DFT results

| formula | space group | method | result |
|---|---|---|---|
| MoP₄O₁₂ | C2/c | r2SCAN+U | elastic tensor component C46 -15.8 GPa |
| tantalum trisulfide (TaS₃) | C2/m | r2SCAN+rVV10 | elastic tensor component C44 34.4 GPa; elastic tensor component C55 14.0 GPa; elastic tensor component C66 9.3 GPa; elastic tensor component C15 -2.8 GPa; elastic tensor component C25 -2.7 GPa; elastic tensor component C35 -4.1 GPa |
| SrCo₄Al₈ | I4/mmm | DFT (r2SCAN) | elastic tensor component C11 258 GPa; elastic tensor component C12 36.4 GPa; elastic tensor component C13 48.3 GPa; elastic tensor component C33 256 GPa; elastic tensor component C44 72.1 GPa; elastic tensor component C66 73.3 GPa |
| Sr2Pd2Ga | Fdd2 | DFT (r2SCAN) | elastic tensor component C44 21.6 GPa; elastic tensor component C55 22.9 GPa; elastic tensor component C66 33.8 GPa |
| BaPd₃Au₂ | P6/mmm | DFT (r2SCAN) | elastic tensor component C11 144 GPa; elastic tensor component C12 73.0 GPa; elastic tensor component C13 78.8 GPa; elastic tensor component C33 213 GPa; elastic tensor component C44 43.5 GPa |
| AuSi | Cmcm | DFT (r2SCAN) | elastic tensor component C11 41.1 GPa; elastic tensor component C12 76.1 GPa; elastic tensor component C13 37.7 GPa; elastic tensor component C22 222 GPa; elastic tensor component C23 87.5 GPa; elastic tensor component C33 231 GPa |
| manganese(III) oxide (Mn₂O₃) | C2/c | r2SCAN+U | elastic tensor component C44 70.9 GPa; elastic tensor component C55 103 GPa; elastic tensor component C66 56.0 GPa; elastic tensor component C15 -7.9 GPa; elastic tensor component C25 13.1 GPa; elastic tensor component C35 2.8 GPa |
| Ba₂AlSn₃ | Cm | DFT (r2SCAN) | elastic tensor component C44 42.3 GPa; elastic tensor component C55 26.1 GPa; elastic tensor component C66 17.2 GPa; elastic tensor component C15 -16.8 GPa; elastic tensor component C25 3.0 GPa; elastic tensor component C35 -3.6 GPa |
| MgFe₂Cr₃O₈ | Cm | r2SCAN+U | elastic tensor component C46 23.1 GPa |
| Sr₄Fe₄O₁₁ | Cmmm | r2SCAN+U | elastic tensor component C44 62.0 GPa; elastic tensor component C55 83.2 GPa; elastic tensor component C66 84.0 GPa |
| TeO2 | C2 | DFT (r2SCAN) | elastic tensor component C44 11.4 GPa; elastic tensor component C55 33.4 GPa; elastic tensor component C66 11.0 GPa; elastic tensor component C15 8.4 GPa; elastic tensor component C25 2.6 GPa; elastic tensor component C35 16.5 GPa |
| Sc4Zn2In5 | P2/m | DFT (r2SCAN) | elastic tensor component C46 3.6 GPa |
| V2Ni8Rh | C2/m | DFT (r2SCAN) | elastic tensor component C46 -2.1 GPa |
| Sn₆TeSe₃S₂ | C2/m | r2SCAN+rVV10 | elastic tensor component C46 -3.3 GPa |
| AlRhF₆ | R3̄ | DFT (r2SCAN) | elastic tensor component C15 -17.4 GPa |
| KOsOF₄ | C2/m | DFT (r2SCAN) | elastic tensor component C44 27.4 GPa; elastic tensor component C55 11.8 GPa; elastic tensor component C66 16.4 GPa; elastic tensor component C15 10.4 GPa; elastic tensor component C25 -2.6 GPa; elastic tensor component C35 2.6 GPa |
| Sc₆Ru₅As | Immm | DFT (r2SCAN) | elastic tensor component C11 218 GPa; elastic tensor component C12 92.3 GPa; elastic tensor component C13 114 GPa; elastic tensor component C22 222 GPa; elastic tensor component C23 101 GPa; elastic tensor component C33 217 GPa |
| TiNiRuRh | Pmmm | DFT (r2SCAN) | elastic tensor component C44 160 GPa; elastic tensor component C55 162 GPa; elastic tensor component C66 167 GPa |
| Ba₂BiInSe₅ | Cmc2₁ | r2SCAN+rVV10 | elastic tensor component C11 82.8 GPa; elastic tensor component C12 25.1 GPa; elastic tensor component C13 35.0 GPa; elastic tensor component C22 56.6 GPa; elastic tensor component C23 29.0 GPa; elastic tensor component C33 55.5 GPa |
| Ti₂Ta₂NbB₆ | Cmmm | DFT (r2SCAN) | elastic tensor component C44 240 GPa; elastic tensor component C55 273 GPa; elastic tensor component C66 226 GPa |
| WRhPd | Cmcm | DFT (r2SCAN) | elastic tensor component C44 84.9 GPa; elastic tensor component C55 98.1 GPa; elastic tensor component C66 113 GPa |
| Ca2AlSbO6 | P21/c | DFT (r2SCAN) | elastic tensor component C46 7.6 GPa |
| TlCu(SeO4)(OH) | P21/m | DFT (r2SCAN) | elastic tensor component C44 6.5 GPa; elastic tensor component C55 16.4 GPa; elastic tensor component C66 19.6 GPa; elastic tensor component C15 8.9 GPa; elastic tensor component C25 -0.6 GPa; elastic tensor component C35 3.3 GPa |
| C10H20N2O6 | P21/c | r2SCAN+rVV10 | elastic tensor component C11 15.7 GPa; elastic tensor component C12 11.1 GPa; elastic tensor component C13 9.3 GPa; elastic tensor component C22 19.5 GPa; elastic tensor component C23 6.0 GPa; elastic tensor component C33 24.1 GPa |
| La₂CuAg | P4/mmm | DFT (r2SCAN) | elastic tensor component C11 73.9 GPa; elastic tensor component C12 49.8 GPa; elastic tensor component C13 43.0 GPa; elastic tensor component C33 59.9 GPa; elastic tensor component C44 22.0 GPa; elastic tensor component C66 18.8 GPa |
| BiAuS2 | Cm | r2SCAN+rVV10 | elastic tensor component C11 42.3 GPa; elastic tensor component C12 20.5 GPa; elastic tensor component C13 12.7 GPa; elastic tensor component C22 92.6 GPa; elastic tensor component C23 27.9 GPa; elastic tensor component C33 38.4 GPa |
| Ca₄MgGa₂ | R3̄m | DFT (r2SCAN) | elastic tensor component C11 52.1 GPa; elastic tensor component C12 32.0 GPa; elastic tensor component C13 12.1 GPa; elastic tensor component C33 65.5 GPa; elastic tensor component C44 20.1 GPa; elastic tensor component C14 -7.7 GPa |
| Pd₂CrO₆ | P1̄ | r2SCAN+rVV10 | elastic tensor component C11 321 GPa; elastic tensor component C12 52.2 GPa; elastic tensor component C13 72.3 GPa; elastic tensor component C22 104 GPa; elastic tensor component C23 93.4 GPa; elastic tensor component C33 155 GPa |
| LaSc₂Ag | P4mm | DFT (r2SCAN) | elastic tensor component C11 86.9 GPa; elastic tensor component C12 22.9 GPa; elastic tensor component C13 46.3 GPa; elastic tensor component C33 73.5 GPa; elastic tensor component C44 33.0 GPa; elastic tensor component C66 34.3 GPa |
| TaZn₂Al | P4/mmm | DFT (r2SCAN) | elastic tensor component C11 265 GPa; elastic tensor component C12 85.5 GPa; elastic tensor component C13 88.3 GPa; elastic tensor component C33 252 GPa; elastic tensor component C44 105 GPa; elastic tensor component C66 93.2 GPa |
| Mg₆Ni₅Rh | Cmmm | DFT (r2SCAN) | elastic tensor component C11 193 GPa; elastic tensor component C12 29.6 GPa; elastic tensor component C13 83.8 GPa; elastic tensor component C22 192 GPa; elastic tensor component C23 84.0 GPa; elastic tensor component C33 141 GPa |
| BaTi₆O₁₂ | P1̄ | r2SCAN+U | elastic tensor component C24 12.2 GPa; elastic tensor component C25 -13.9 GPa; elastic tensor component C26 20.3 GPa; elastic tensor component C34 -4.2 GPa; elastic tensor component C35 7.9 GPa; elastic tensor component C36 -15.7 GPa |